Simulation summary

Within r2SCAN, O-site N in amorphous In-Zn mixed oxide ([In]:[Zn] = 2:1) (4-fold O site, pre-defect In–O distances 2.07/2.15/2.23/2.52 Å) (remark: a learned potential made the glass; not checked against measurements, and a related check on crystals missed; a single hole may be bound too weakly; one site in one model) is found to have an effective U of the defect of -0.28 eV. Within r2SCAN+rVV10//rev-vdW-DF2, an overlayer of O atoms on TiSi(210) (Si termination, b < c < a) (0.97 nm² of surface per periodic cell) (remark: not checked against measurements; the surface itself rearranges; may be too high, as it was run without spin; may be far too high, as forms that rebuild the surface were set aside; the thin slab's top layer has slid) is found to have a mean formation energy per adsorbate at 21.5 per nm², against O2(g) of -3.83 eV. Mo adatom on Mo(111) (bcc) (supercell enlarged to 135 sites, unreconstructed) was studied in PBEsol (remark: the same calculation in r2SCAN missed its lab check; this ideal face wouldn't be stable in equilibrium), where its hopping barrier equals 2.04 eV. Within r2SCAN+rVV10, a substrate-free HfO2 film with a thickness of 8 cation layers, cut parallel to the (101) plane of the polar Pca21 crystal ([001] polar axis, added O coverage of 1 per 36 Å² on each face, bound as peroxide) (remark: not checked against measurements; it may have no barrier to the lower form; only metastable) is found to have an average net cation charge from Bader analysis in cation layer 7, counted from the face with positive bound charge of 2.64 e and an average net cation charge from Bader analysis in cation layer 8, counted from the face with positive bound charge of 2.60 e. An F atom (bonded to C; one of 3 alike) of intact adsorbed CF3COOH on clean RuAl(110) slab (adsorbed at an areal density of 1.00/nm²) was studied in PBEsol ΔSCF on r2SCAN+rVV10 geometries (remark: its lab check passed, but had no case like this), where its binding energy Eb of the fluorine 1s level with respect to the Fermi energy after calibration to one experimental line equals 687.73 eV. Within LAK on r2SCAN geometries, a Ga atom (bonded to 5 O; 2.49 Å from the defect) at interstitial H (charge +1; as a hydroxyl; nearest metals Ga at 2.5 Å, Ga at 2.6 Å, In at 2.7 Å, In at 2.8 Å and In at 2.9 Å) in a-InGaO (In:Ga = 2:1) (remark: such values missed their lab check; a learned potential made the glass) is found to have a ⁷¹Ga quadrupolar coupling constant C_Q of 10.4 MHz. A defect pair of an iron interstitial and substitutional tin in diamond cubic Si (charge +1, spin 3/2, about C2v symmetry, nucleus: Si with 4 Si at 2.34 to 2.41 Å and 1 Fe at 2.77 Å, 2.77 Å from the atom with the most spin, mean of 4 alike) was studied in PBEsol on HSE06 geometries (remark: the isotropic part lacks core polarization), where its isotropic hyperfine constant a(²⁹Si) equals -4.46 MHz and its A_dip(²⁹Si) (A∥ = A_iso + 2A_dip) equals -0.64 MHz. Within r2SCAN-D4//ωB97X-D3(BJ), electron attachment to an isolated IrO2(OH) molecule with dissociation into neutral IrO2 and the OH⁻ anion (remark: not checked against measurements) is found to have an Eth (thermochemical, 0 K) of 2.26 eV. Within r2SCAN+rVV10//rev-vdW-DF2, the reaction CH2C* → CH2* + C* on Al/Rh-terminated RhAl(110) (remark: the same calculation in rev-vdW-DF2 missed its lab check) is found to have an energy barrier for the surface reaction from the adsorbed initial state of 2.22 eV. An O atom (neighbours Zn at 2.03 Å (which has 4 O), In at 2.12 Å (6 O), In at 2.26 Å (6 O), In at 2.42 Å (5 O); 3.22 Å from the defect) at interstitial H (charge -1; as H on metal; nearest metals In at 1.8 Å, Zn at 1.9 Å, Zn at 2.1 Å, Zn at 2.3 Å and In at 3.2 Å) in amorphous InGaZnO4 quenched at 3 K/ps was studied in HSE06 ΔSCF on r2SCAN geometries (remark: not checked against measurements; a learned potential made the glass; usually not the lowest form at this charge; includes a lasting rearrangement of the glass; without the cell's charged background, about 0.2 eV higher per unit of positive charge), where its ΔEB(O 1s) with respect to the pristine-film O average equals -0.23 eV. Within rev-vdW-DF2, pseudomorphic Ni on fcc Co(100) (remark: the same calculation in r2SCAN+rVV10 missed its lab check on wetting; the program warned about an electronic state) is found to have an energy released per atom on forming the first monolayer from free gas-phase atoms (positive if exothermic) of 5.03 eV. Within r2SCAN+rVV10, polar orthorhombic (space group No. 29) Hf0.5Zr0.5O2 with Al on 6.25% of cation sites, compensating V_O on 1.56% and uncompensated V_O on 3.12% of O sites (cell relaxed to zero stress, single Hf15Zr15Al2O61 SQS, all units switched together through Pbcm, oxygen penetrating the cation planes) is found to have a mean anion displacement between the two polarization states, relative to the cations of 0.754 Å and an effective anion charge averaged over the switching path of -2.03 e. t-phase Hf0.5Zr0.5O2 (P42/nmc) with 12.5% Sc (cation-site basis) and 3.12% compensating O vacancies (O-site basis) (polar-phase (001) in-plane lattice, ε∥ = 0%, this phase in its lowest-energy epitaxial orientation, single quasirandom Hf14Zr14Sc4O62 supercell) was studied in r2SCAN+rVV10, where its Bader charge of Sc (average) equals 2.12 e, its Bader charge of Hf (average) equals 2.73 e, its Bader charge of Zr (average) equals 2.69 e and its Bader charge of O (average) equals -1.36 e. wurtzite MgSe, 180° domain wall, (11-20) wall plane ((11-20) armchair IDB, εxx = εyy = -3% with z ∥ c) was studied in PBEsol (remark: not checked against measurements), where its σDW equals 110.9 mJ/m², its Peierls barrier of the domain wall per unit area equals 119.4 mJ/m² and its polarization jump across the domain wall equals 111.3 μC/cm2. Within ωB97M-V/SMD//B3LYP-D4 with 12 explicit outer waters, the aqueous complexation reaction [Bi(H2O)8]³⁺ + C3H3N2⁻ = [Bi(C3H4N2)(OH)(H2O)5]²⁺ + 2 H2O (ligand, in any protonation state: imidazole) (remark: this method missed its lab check; the method's mean absolute error on like measurements is 1.8 log units) is found to have a log10 of the association constant at 25 °C of 16.9 and a standard free energy of reaction (ΔG°_r, 25 °C) of -96.3 kJ mol⁻¹. the first transition state in the aqueous cleavage of the Ga-O bond of Ga(OH)2(H2O)-OSi(OH)3 (a cluster model of a silicate of Ga) by HF2⁻ (3 further explicit waters, etchant at 1 mol/L, a path on which the metal first binds the new group; at this point: Ga-F forms and H transfer) was studied in B3LYP-D4/C-PCM, where its length of the Ga–O bond to the leaving group equals 1.829 Å, its magnitude of the unstable-mode frequency equals 116 cm-1, its length of the forming Ga–F bond equals 2.669 Å and its angle between the forming bond and the leaving-group bond equals 84 degrees. The densely packed, square-faceted A step on the (111) facet of CoSi2 (fluorite-type, no reconstruction, one-trilayer-high step from the (112) vicinal surface, 8.7 Å wide terraces with full Si-Co-Si termination, edge termination ranked third in stability by PBEsol at the midpoint of the chemical potential range, minimum coordination number 4 (on Co), Si-deficient by 1 atom per period with respect to the crystal and its terraces, at the Co site with coordination number 4 within 2.76 Å) was studied in PBEsol, where its atomic shift from the bulk-truncated position perpendicular to the vicinal plane (positive toward the vacuum) equals -0.16 Å, its average bond length change relative to bulk equals -2.9 % and its centroid of the occupied d-projected DOS with respect to EF equals -1.57 eV. A substitutional magnesium impurity at the zirconium site in monoclinic ZrO2 (space group P21/c, no. 14) (charge -1, spin 1/2, about C1 symmetry, nucleus: Zr with 7 O at 2.03 to 2.25 Å, 2.2 Å from the atom with the most spin) was studied in HSE06 (remark: this charge is never the stable one; the isotropic part is numerically unsure by about 3 MHz; the isotropic part lacks core polarization), where its ⁹¹Zr hyperfine interaction tensor eigenvalue closest to zero equals 11.1 MHz, its A(⁹¹Zr) principal value (middle in magnitude) equals 11.5 MHz and its zirconium-91 principal hyperfine coupling (largest in magnitude) equals 13.4 MHz. A substitutional carbon impurity at the oxygen site in beta-Ga2O3 (space group C2/m, no. 12) (O site with Ga coordination number 3 and average bond distance 1.87 Å, supercell moment 1 μB for charge +1, 0 μB for charge 0) was studied in DD-r2SCAN (remark: one charge is never the lowest (negative U)), where its transition level ε(0/+) measured from the VBM equals 2.69 eV and its transition level ε(0/+) measured down from the CBM equals 2.85 eV. tetragonal (P42/nmc) ZrO2 with uncompensated vacancies on 3.12% of the O sites (clamped to the polar phase's (111) plane at 0% biaxial strain, in its own lowest orientation, Zr32O62 cell) was studied in r2SCAN+rVV10, where its mean Born effective charge on Zr atoms equals 5.35 e and its mean Born effective charge on O atoms equals -2.76 e. the gas-phase reaction Ti(CH3CH(CH3)O)4 → Ti(CH3CH(CH2)O)(CH3CH(CH3)O)2 + CH3CH(CH3)OH was studied in ωB97M(2)//PBE0-D3(BJ) (remark: the same calculation in ωB97M-V missed its lab check on main-group barriers; the saddle lies below the separated products), where its activation enthalpy ΔH‡ at 298 K, one step equals 199.0 kJ mol⁻¹. Within PBE0-D3(BJ), gaseous Si(NMe2)3(SMe) is found to have a molecular dipole of 1.70 D, a HOMO energy, E_HOMO of -5.97 eV, a computed HOMO–LUMO gap of 5.69 eV, a zero-point energy (ZPE) of 759.1 kJ mol⁻¹, a S⦵(298 K) of 566 J/(mol K) and a harmonic wavenumber of the strongest infrared band of 1025 cm-1. Within PBE0-D3(BJ)//ωB97X-D3(BJ), the gas-phase dissociative ionization e⁻ + RuCpCl(CO) → RuCpCl + CO⁺ + 2 e⁻ (remark: not checked against measurements) is found to have an Eth (thermochemical, 0 K) of 15.63 eV. Within PBEsol ΔSCF on HSE06 geometries, an N atom (bonded to 1 Si at 1.91 Å and 3 Ga at 1.97 to 2.17 Å; 5.1 Å from the defect's centre; 0.6 Å into the Al0.25Ga0.75N from the interface at the N face (000-1) of Al0.25Ga0.75N) at an N vacancy (charge +3; 2.3 Å into the amorphous Si3N4 from the interface at the N face (000-1) of Al0.25Ga0.75N) in a stack of Al0.25Ga0.75N/Si3N4 heterostructure formed on the polar surfaces of Al0.25Ga0.75N (remark: atoms' shifts narrowly missed their lab check; one small model of the interface; includes a wider rearrangement of the stack) is found to have a N 1s binding energy minus its average over interior sites of the Al0.25Ga0.75N without the defect of 1.28 eV, an initial-state N 1s CLS vs. the mean line of the defect-free Al0.25Ga0.75N interior of 1.57 eV and a final-state shift ΔE_fin(N 1s) relative to the defect-free Al0.25Ga0.75N interior mean of -0.29 eV. Within HSE06 ΔSCF on r2SCAN+rVV10 geometries, a C atom (in C11H20O2; bonded to H and 2 C) of reacted 2,2,6,6-tetramethyl-3,5-heptanedione (enol) (turned into C12H23O2 (with CH3 from the slab, on Si)) on amorphous SiO2 with 4.1 Si-CH3 groups/nm² (adsorbed at an areal density of 0.34/nm²) (remark: its lab check passed, but had no case like this; one small patch, and a learned potential made the glass; other products may be lower) is found to have a binding energy Eb of the carbon 1s level with respect to the vacuum level of the surface without adsorbates (calibrated to one measured line) of 288.51 eV. Within HSE06, Gd on Si's site in 3C-SiC (space group F-43m) is found to have a dNN(Gd–C) at q = +1 of 2.24 Å, an off-center displacement of Gd (charge state +1) of 0.24 Å, a dNN(Gd–C) at q = 0 of 2.22 Å, an off-center displacement of Gd (charge state 0) of 0.18 Å, a dNN(Gd–C) at q = -1 of 2.22 Å and an off-center displacement of Gd (charge state -1) of 0.01 Å. Within r2SCAN, an In atom (with a share of the trapped electrons; neighbours O at 2.14, 2.14, 2.39 and 2.46 Å; nearest metal Zn at 2.60 Å; 1.85 Å from the defect) at an O vacancy holding one H (charge -1; as H on metal; the missing O was bonded to 2 In and 2 Zn; nearest metals Zn at 1.6 Å, In at 1.9 Å, Zn at 2.3 Å, In at 2.8 Å and Zn at 3.5 Å) in amorphous indium gallium zinc oxide with an atomic ratio of In:Ga:Zn = 1:1:2 (remark: such values missed their lab check, which had only other elements; a learned potential made the glass; metals trap two of the electrons, and in HSE06 such forms are almost never as stable as charge +1) is found to have a QCC C_Q for In-115 of -363 MHz and a quadrupolar asymmetry of 0.89. an O vacancy in amorphous In-Ga-Zn oxide (In:Ga:Zn = 2:1:1) (171-atom sample no. 4, Fermi level at the conduction band minimum, against ½O2) was studied in DD-PBE0 (remark: a learned potential made the glass; not checked against measurements; the highest saddle's energy is only estimated; corrected for the glass's own relaxation), where its E_f + Em (lowest formation energy, long-range migration barrier), q = +2 equals 3.59 eV. Within ωB97M-V/SMD//B3LYP-D4 with no outer waters, the aqueous conversion of [In(C2H7NO)2(H2O)2]³⁺ (distorted octahedral, singlet, ligand bound by 2 alcohol OH and 2 amine N, protonated at coordinated alcohol O ×2) to [In(C2H7NO)(C2H8NO)(OH)(H2O)3]³⁺ (octahedral, singlet, ligand bound by 1 alcohol OH and 1 amine N, protonated at alcohol O, amine N and coordinated alcohol O) (balanced by liquid water; ligand, in any protonation state: ethanolamine) (remark: not checked against measurements) is found to have a ΔG°(25 °C) of 25.1 kJ mol⁻¹. Within rev-vdW-DF2//r2SCAN+rVV10, the reaction B2H6(g) → BH3* + BH3(g) (dissociative adsorption) at the two atoms of one dimer (bare Ge and bare Ge) on otherwise H-passivated Si(001)-2×1 surface (cell cross-section 2.36 nm² parallel to the surface) (remark: r2SCAN+rVV10 missed its lab check on barriers; the products lie above the transition state; the saddle covers only part of the step) is found to have an activation energy with respect to the adsorbed reactant of 0.53 eV, a ΔETS with reactants at infinite separation as reference of 0.19 eV and an overall energy barrier including desorption (largest rise from any state to a later one) of 1.01 eV. HfCl3 on Hf/N-terminated HfN(100) was studied in r2SCAN+rVV10//rev-vdW-DF2 (remark: the same calculation in rev-vdW-DF2 missed its lab check), where its E_ads (negative if bound) equals -4.57 eV and its formation energy w.r.t. Hf(s) + HCl(g) + H2(g) equals -7.38 eV. Within PBEsol, the perovskite compound CaZrO3 (P21/m phase, (001) film, biaxial strain of -3%, a ≤ b in pseudocubic notation) (remark: the same calculation in r2SCAN+rVV10 missed its lab check; r2SCAN+rVV10 missed a lab check of how strain shifts anatase's soft mode) is found to have an a-axis soft-mode frequency of 214 cm-1, a frequency of the soft mode polarized along b of 69 cm-1, a soft-mode wavenumber along c of 105 cm-1, a Δε_soft/ε_ion along a of 0.35, a soft-mode fraction of the ionic dielectric constant along b of 0.55 and a fractional soft-mode contribution to ε_ion along c of 0.45.